PBEsol predicts that neutral antisite Se on the S sublattice (site 2 of 2) in Cd4S2SeTe in R3m, #160 (32-atom cell) has a mean outward relaxation of the nearest neighbours around the defect of 0.079 Å and a largest host-atom relaxation distance of 0.112 Å. PBE+D3(BJ) gives the (110) surface of Li in Im-3m (12.1 Å film) an electronic density of states near the Fermi level (within about 0.2 eV) of 0.487 states/eV per atom. PBE gives a hafnium titanate(100) slab in P2_1, #4 (9.9 Å film) a mean NN distance of 1.949 Å, a distance between the top and bottom atomic planes of the slab of 9.173 Å and a shortest interatomic distance of 1.786 Å. PBEsol predicts that a two-dimensional (2D) nanosheet of TaSn3Se8 in P2/m, #10 (1 layer) has an electronic density of states near the Fermi level (within about 0.2 eV) of 0.155 states/eV per atom. PBEsol predicts that the neutral O vacancy in delafossite copper indium oxide in R-3m, #166 (28-atom cell) has a largest host-atom relaxation distance of 0.410 Å. PBEsol predicts that GeSnSSe in R3m, #160 has a lattice parameter along the a axis of 3.980 Å, a c-axis lattice parameter of 19.93 Å, a crystal density of 5.509 g/cm^3, a mean NN distance of 2.725 Å and a shortest interatomic distance of 2.701 Å. PBEsol predicts that Sn substituting for Al in LaYAl2O6 in R32 (1 in 8) has a M_tot per cell of 1 μ_B and a maximum atom-resolved spin moment of 0.232 μ_B. r2SCAN gives Y3Ag2AuMg3 in Amm2, #38 an electronic density of states near the Fermi level (within about 0.4 eV) of 0.812 states/eV per atom. PBEsol predicts that YGaO3 in R-3c, #167 has a m_e* of 0.51 m_e. PBEsol gives Hg substituting for Li (site 1 of 2) in Li2H2SeO5 in P21 (25% Hg) a ⟨d⟩ from the doped site to its 4 NNs of 2.584 Å and a relative change in mean atomic volume of 4.685 %. optB88-vdW gives Ru2Rh in Cmcm, #63 (remark: doubtful: it includes the strain energy of another functional's geometry) a formation enthalpy of 0.02 eV atom⁻¹. HSE03 gives a Sc5InN6(100) slab in C2/m, #12 (9.6 Å film) a valence band maximum below the vacuum level of 3.79 eV. r2SCAN predicts that neutral antisite Nb on the In sublattice in ScNbInC in P6_3mc, #186 (32-atom cell, from the pure elements) has a ΔE_f of 2.05 eV. HSE06 gives Cu2GaAlO4 in P-3m1, #164 a calculated E_g (direct) of 3.924 eV. r2SCAN gives neutral antisite Al on the In sublattice (site 2 of 2) in InAl2Sb3 in P1, #1 (24-atom cell) a mean outward relaxation of the nearest neighbours around the defect of -0.107 Å and a largest host-atom relaxation distance of 0.125 Å. MS2 gives the neutral Mg vacancy in MgZnHf2O6 in R3, #146 (40-atom cell) a M_tot per cell of 2 μ_B and a maximum atom-resolved spin moment of 0.359 μ_B.